| Crystal | Symmetry | Case | Functional | Remark | ν at 50% cumulative κ<sub>L</sub> [THz] | Phonon mean free path at 50% cumulative thermal conductivity [nm] |
|---|---|---|---|---|---|---|
| wurtzite indium mononitride | - | Hf replacing In, defect charge +1, conc. 1E20 cm-3, temp. 300 K, relaxation-time approx., w/o free-carrier scattering | r²SCAN + T-matrix and Boltzmann transport | this method missed its lab check on dopants that give free carriers; the defect's scattering is probably a little low | 2.3 | 200 |
| B1 magnesium monoxide | - | Na interstitial defect, defect charge +1, conc. 1E20 cm-3, temp. 300 K, relaxation-time approx., w/o free-carrier scattering | HSE06 (partly with r²SCAN force constants) + T-matrix and Boltzmann transport | the same calculation in r2SCAN missed its lab check on dopants that give free carriers; the defect's scattering is probably a little low; may not be converged in the phonon mesh | 6.3 | 26 |
| ZnTe | F-43m | In on Zn's site, charge +1, no free-carrier scattering, 1e20 defects/cm³, 300 K, relaxation-time approximation | r²SCAN + T-matrix and Boltzmann transport | this method missed its lab check on dopants that give free carriers; the defect's scattering is probably a little low; the change in the bonds probably reaches beyond the atoms calculated | 0.96 | 400 |
| zinc-blende GeSi | F-43m, cubic | W replacing Si, ordered structure, charge state -1, 1 unpaired electron, free-carrier scattering neglected, defect concentration 1 × 10²⁰ cm⁻³, 300 K, RTA | r²SCAN + T-matrix and Boltzmann transport | this method missed its lab check on dopants that give free carriers; leaves out scattering by the defect's spin or reorientation; the real, disordered material conducts heat much less well; the force constants are rough; sensitive to a small gap between the defect's levels | 1.3 | 350 |
| B4 zinc monoxide | - | Mo replacing Zn, charge state +2, 2 unpaired electrons, free-carrier scattering neglected, defect concentration 1 × 10²⁰ cm⁻³, T = 300 K, RTA | r²SCAN + T-matrix and Boltzmann transport | this method missed its lab check on dopants that give free carriers; the defect's scattering is probably a little low; leaves out scattering by the defect's spin or reorientation; rough, as an atom is too loosely held to be harmonic; its structure depends on the supercell's size | 2.4 | 48 |
| ZnInGaO4 | R3m | Re on In's site, ordered model, charge +1, 3 unpaired electrons, no free-carrier scattering, 1e20 defects/cm³, 300 K, relaxation-time approximation | PBEsol (partly with r²SCAN force constants) + T-matrix and Boltzmann transport | the same calculation in r2SCAN missed its lab check on dopants that give free carriers; the defect's scattering is probably a little low; leaves out scattering by the defect's spin or reorientation; the real, disordered material conducts heat much less well | 1.6 | 180 |
| 3C-carborundum | - | Fe replacing Si, charge state +2, 2 unpaired electrons, free-carrier scattering neglected, defect concentration 1 × 10²⁰ cm⁻³, T = 300 K, RTA | r²SCAN + T-matrix and Boltzmann transport | this method missed its lab check on dopants that give free carriers; the defect's scattering is probably a little low; leaves out scattering by the defect's spin or reorientation; may not be converged in the phonon mesh | 2.8 | 1100 |
| beta-trisilicon tetranitride | - | Au interstitial defect, defect charge +1, conc. 1E20 cm-3, temp. 300 K, relaxation-time approx., w/o free-carrier scattering | PBEsol (partly with r²SCAN force constants) + T-matrix and Boltzmann transport | the same calculation in r2SCAN missed its lab check on dopants that give free carriers; the defect's scattering is probably a little low; this method makes the pure crystal's conductivity far too high | 6.2 | 87 |